We ran GGA-PBE on a rocksalt hafnium(IV) carbide(1 1 0) slab in #225 (4.9 Å thin film) and found that its mean distance to the nearest neighbour is 2.269 Å, its distance between the film's outermost nuclei is 3.187 Å and its shortest distance between two atoms is 2.248 Å.

We ran r²SCAN on Cd2HgS2Se2Zn in #39 and found that its energy of formation is -0.65 eV per atom.

When Cd4SSeTe2 in Cm is calculated with GGA-PBEsol, the volume is 30.2 Å³ per atom.

When substitutional manganese on the iron site in iron(III) oxychloride (FeOCl) in #13 (on 1 of 12 sublattice sites) is calculated with rev-vdW-DF2, the lattice constant a is 3.342 Å, the lattice constant b is 7.788 Å, the lattice constant c is 4.917 Å, the mean distance from the doped site to its 2 nearest neighbours is 1.877 Å and the change in volume per atom is -0.142 %.

When Al4BiLa3O12 in #229 is calculated with r²SCAN, the density is 7.130 g/cm³, the mean distance to the nearest neighbour is 2.045 Å, the lattice constant a is 7.555 Å, the mean distance from La to its 12 nearest neighbours is 2.671 Å and the mean distance from Bi to its 12 nearest neighbours is 2.672 Å.

When an Al2As3Ga(1 0 0) slab in #44 (8.0 Å thin film) is calculated with HSE, the computed band gap is 1.78 eV.

When a monoclinic C5Nb6(1 1 0) slab (13.5 Å thin film) is calculated with GGA-PBEsol, the surface energy is 3.04 J/m².

When Y2CaSe4 in Fd-3m is calculated with r²SCAN+rVV10 (remark: doubtful: it includes the strain energy of another functional's geometry), the energy of formation is -2.18 eV per atom.

When the (110) surface of γ-TiAl in P4/mmm (14.0 Å film) is calculated with WC, the density of states within about 0.2 eV of the Fermi level is 0.994 states/eV per atom.

We ran GGA-PBE on a Ni2Pt(10-11) slab in #164 (10.7 Å thin film) and found that its work function is 4.67 eV.

When the (1 1 1) surface of vacancy-ordered double perovskite rubidium hexachlorotellurate(IV) (18.3 Å thin film) is calculated with LDA, the ionization potential is 6.27 eV.

We ran r²SCAN+SOC on the (1 0 0) surface of lautite (AsCuS) (11.3 Å thin film) (remark: doubtful: it includes the strain energy of another functional's geometry) and found that its surface energy is 0.46 J/m².

When a CSiV2(11-20) slab in #166 (8.6 Å thin film) is calculated with r²SCAN, the density of states within about 0.2 eV of the Fermi level is 0.664 states/eV per atom.

We ran LDA on GeSc2Se2Te2 in #160 and found that its density of states within about 0.4 eV of the Fermi level is 0.228 states/eV per atom.

When substitutional gallium on the silicon site (site 2 of 3) in ordered Ge0.7Si0.3 in #8 (on 1 of 9 sublattice sites) is calculated with PET-OMat-S (machine-learned potential), the substitution energy is 0.22 eV.

When CHfN2Zr2 in #156 is calculated with GGA-PBEsol, the lattice constant a is 3.238 Å and the lattice constant c is 7.910 Å.